Calculated properties

When ordered ZnS0.6Se0.2Te0.2 (#20) is calculated with Stillinger-Weber (force field), the bulk modulus is 81 GPa.
We ran PBE+D3(BJ) on Sn6BiAs3 (#166) (remark: doubtful: the k-mesh, or the interpolation on it, may be too coarse) and found that its average DOS within approximately ±0.2 eV of the Fermi level is 0.275 states/eV per atom.
When a nanosheet of ordered In0.5Ga0.5S0.5Se0.5 (biaxially strained in plane by -0.5%) is calculated with r²SCAN, the directional harmonic mean hole mass ⟨1/mh*⟩⁻¹ is 0.302 m_0, the strain energy per atom is 0.505 meV/atom and the mean normal membrane stress (tension positive) is -0.453 N/m.
When CuIn2 (#225) is calculated with r²SCAN, the lowest zone-center optical phonon frequency (negative if imaginary) is 122.5 cm⁻¹.
When AlGa3As4 (Cc) is calculated with DFT-LDA, the formation energy from the elements is -0.34 eV/atom.
We ran SCAN on a nanosheet of ordered W0.5Mo0.5S2 and found that its E_vac − E_CBM is 4.31 eV.
We ran PET-OMat-S (machine-learned potential) on SrMgAgN (#216) and found that its lowest zone-center optical phonon frequency (negative if imaginary) is -166.2 cm⁻¹.
We ran DFT-LDA on ordered Zr0.5Ti0.5O2 (#7) (-1.2% (010) biaxial strain) and found that its mean atomic volume is 10.5 Å^3/atom.